RuAl2 (space group P4/mmm, no. 123) | OFR2 | heat of formation: -0.50 eV atom⁻¹
Hf4CO (space group Cmmm, no. 65) | PBEsol | heat of formation: -1.25 eV atom⁻¹
Ga3Fe4Si (space group Im-3m, no. 229) | MS2 (remark: doubtful: it includes the strain energy of another functional's geometry) | heat of formation: -0.04 eV atom⁻¹
lutetium polonide (space group P63/mmc, no. 194) | r²SCAN | heat of formation: -0.84 eV atom⁻¹